Computed values

Cr1 Li1 O14 P4 V1 (P1)
functional: r²SCAN+U
mean Bader basin volume (Li): 3.5 Å³
mean Bader basin volume (Cr): 7.7 Å³
mean Bader basin volume (V): 6.8 Å³
mean Bader basin volume (P): 2.8 Å³
mean Bader basin volume (O): 15.5 Å³

Al1 C2 Ta3 (P6$_3$/mmc)
functional: r²SCAN
colour CIELAB (L*): 82
colour CIELAB (a*): -3
colour CIELAB (b*): 3
colour CIELAB (C*): 5

La3 Se6 Y1 (R-3)
functional: r²SCAN+rVV10
formation energy: -2.25 eV per atom

Al1 Pd6 Ti1 (P4/mmm)
functional: r²SCAN
nearest neighbours (Pd–Al): 2.74 Å
nearest neighbours (Pd–Pd): 2.74 Å
nearest neighbours (Ti–Pd): 2.74 Å